{"compound": "cubic Mo", "space_group": "Im-3m", "system": "tellurium on the molybdenum sublattice at the γ_us configuration for (112) slip by 1/2[11-1]", "method": "RPBE on r²SCAN geometries", "remark": "not checked against measurements", "ΔE_seg (site adjacent to the fault plane, nearest position, negative = segregation favored) [eV]": -1.137}
{"compound": "SiC", "space_group": "F-43m", "system": "Ti on Si's site at the intrinsic stacking fault on (111), charge 0", "method": "PBEsol on rescaled r²SCAN geometries (VASP)", "remark": "not checked against measurements", "ΔE_seg (site adjacent to the fault plane, nearest position, negative = segregation favored) [eV]": -0.062, "segregation energy at the lowest-energy site near the fault (negative = bound) [eV]": -0.071}
{"compound": "one arsenic atom incorporated on the iridium sublattice of IrSi at 0.8 Å below the silicon-terminated (011) face", "system": "b < a < c setting, As relaxes off-site", "method": "BEEF-vdW on rescaled rev-vdW-DF2 geometries", "remark": "the same calculation in rev-vdW-DF2 missed its lab check on pure metals; metastable, as the impurity lies lower away from the site; reference state: a whole plane shifted sideways, so it may depend on the slab's size", "segregation energy ΔE_seg referenced to a like site 3.5 Å beneath the surface (negative values favour this site) [eV]": -1.33}
{"compound": "cubic GaAs", "space_group": "F-43m", "system": "Sn_As at the (111) CTB, rotation-type twin, total supercell charge -1", "method": "HSE06 on r²SCAN geometries (VASP)", "remark": "not checked against measurements; uncertain by about 0.005 eV from the potential step across the fault", "dopant segregation energy at the site closest to the fault plane, taken from the side of the polar fault with the lower dopant energy, negative values meaning segregation is favored [eV]": -0.012}
{"compound": "hexagonal Ru", "space_group": "P6_3/mmc", "system": "Zn_Ru at the (10-11) CTB", "method": "RPBE on r²SCAN geometries", "remark": "not checked against measurements", "segregation energy E_seg at the fault-plane site with the smaller atomic volume, negative if segregation is favourable [eV]": -0.347}
{"compound": "one tin atom incorporated on the tantalum sublattice of TaSi2 at 1.2 Å below the silicon-terminated (10-12) face", "system": "relaxed Sn position: off-site", "method": "rev-vdW-DF2", "remark": "this method missed its lab check on pure metals; reference state: metastable, as a structure with a displaced host atom lies lower", "segregation energy ΔE_seg referenced to a like site 4.2 Å beneath the surface (negative values favour this site) [eV]": -3.29}
{"compound": "cubic Cu", "space_group": "Fm-3m", "system": "chlorine on the copper sublattice at the γ_us configuration for (110) slip by 1/2[1-10]", "method": "RPBE on r²SCAN geometries", "remark": "not checked against measurements", "ΔE_seg (site adjacent to the fault plane, nearest position, negative = segregation favored) [eV]": -0.625}
{"compound": "cubic Rh", "space_group": "Fm-3m", "system": "Rh-site V at the (111) ISF", "method": "RPBE on r²SCAN geometries", "remark": "not checked against measurements", "ΔE_seg (site adjacent to the fault plane, nearest position, negative = segregation favored) [eV]": -0.142}
{"compound": "cubic Ag", "space_group": "Fm-3m", "system": "Ag-site Sc at the (111) ISF", "method": "PBEsol on rescaled r²SCAN geometries (VASP)", "remark": "not checked against measurements", "ΔE_seg (site adjacent to the fault plane, nearest position, negative = segregation favored) [eV]": 0.006, "segregation energy at the lowest-energy site near the fault (negative = bound) [eV]": -0.001}
{"compound": "Pt in place of one Si atom 0.6 Å below the Ni-terminated δ-Ni2Si(100) surface", "system": "axes b < a < c", "method": "rev-vdW-DF2", "remark": "this method missed its lab check on pure metals", "segregation energy ΔE_seg referenced to a like site 3.5 Å beneath the surface (negative values favour this site) [eV]": -0.15}
{"compound": "molybdenum incorporated at one Sc lattice site 2.6 Å beneath the ScSi(010) surface (Sc-terminated)", "system": "axes c < a < b", "method": "RPBE on rescaled rev-vdW-DF2 geometries", "remark": "the same calculation in rev-vdW-DF2 missed its lab check on pure metals; run without spin, though it may be magnetic; reference state: run without spin, though it may be magnetic", "segregation energy ΔE_seg referenced to a like site 4.8 Å beneath the surface (negative values favour this site) [eV]": 0.16}
{"compound": "cubic Al3Sc", "space_group": "Pm-3m", "system": "substitutional Zr on the Al sublattice at an anti-phase boundary on (111), fault vector 1/2[1-10]", "method": "r2SCAN", "remark": "not checked against measurements", "ΔE_seg (site adjacent to the fault plane, nearest position, negative = segregation favored) [eV]": -0.379, "segregation energy at the lowest-energy site near the fault (negative = bound) [eV]": -1.768, "change in fault energy per 1% of sites, estimated for a dilute random solid solution [mJ/m²]": -30.8}
{"compound": "cubic BN", "space_group": "F-43m", "system": "S_N at the (111) CTB, rotation-type twin, total supercell charge +1", "method": "r2SCAN", "remark": "not checked against measurements", "dopant segregation energy at the site closest to the fault plane, taken from the side of the polar fault with the lower dopant energy, negative values meaning segregation is favored [eV]": -0.102}
{"compound": "cubic AlAs", "space_group": "F-43m", "system": "substitutional Te on the As sublattice at an anti-phase boundary on (110), after shear displacement parallel to the boundary plane, starting from the ideal structure, defect charge q = +1", "method": "r2SCAN", "remark": "not checked against measurements; the reference site may not be converged", "ΔE_seg (site adjacent to the fault plane, nearest position, negative = segregation favored) [eV]": 0.134, "segregation energy at the lowest-energy site near the fault (negative = bound) [eV]": -0.001}
{"compound": "cubic Si", "space_group": "Fd-3m", "system": "Ga_Si at the (111) CTB, 0 charge state, its own carrier present, heavy-doping regime", "method": "PBEsol on rescaled r²SCAN geometries (VASP)", "remark": "not checked against measurements", "ΔE_seg (site adjacent to the fault plane, nearest position, negative = segregation favored) [eV]": -0.056}
{"compound": "cubic GaN", "space_group": "F-43m", "system": "Ga-site Fe at the (111) ISF, q = 0", "method": "r2SCAN", "remark": "not checked against measurements", "ΔE_seg (site adjacent to the fault plane, nearest position, negative = segregation favored) [eV]": 0.008, "segregation energy at the lowest-energy site near the fault (negative = bound) [eV]": -0.003, "change in fault energy per 1% of sites, estimated for a dilute random solid solution [mJ/m²]": 0.2}
{"compound": "Al", "space_group": "Fm-3m", "system": "Nb on Al's site at the top of the slip by 1/6[11-2] on (111)", "method": "PBEsol on r²SCAN geometries", "remark": "not checked against measurements; the reference site may not be converged", "ΔE_seg (site adjacent to the fault plane, nearest position, negative = segregation favored) [eV]": 0.036}
{"compound": "CoSi(100) slab with one Ga atom substituted at the Si site 3.0 Å below its Co/Si-terminated surface", "method": "rev-vdW-DF2", "remark": "this method missed its lab check on pure metals", "segregation energy ΔE_seg referenced to a like site 4.4 Å beneath the surface (negative values favour this site) [eV]": 0.01}
{"compound": "hexagonal InN", "space_group": "P6_3mc", "system": "Cu interstitial at the (10-10) IDB* inversion domain boundary, q = +1", "method": "r2SCAN", "remark": "not checked against measurements", "segregation energy for the most stable site in the planar fault, with negative values meaning binding [eV]": -0.725}
{"compound": "cubic Ge", "space_group": "Fd-3m", "system": "substitutional O on the Ge site at the (111) extrinsic stacking fault, q = 0", "method": "r²SCAN (VASP)", "remark": "not checked against measurements", "ΔE_seg (site adjacent to the fault plane, nearest position, negative = segregation favored) [eV]": -0.065, "segregation energy at the lowest-energy site near the fault (negative = bound) [eV]": -0.086, "change in fault energy per 1% of sites, estimated for a dilute random solid solution [mJ/m²]": -7.1}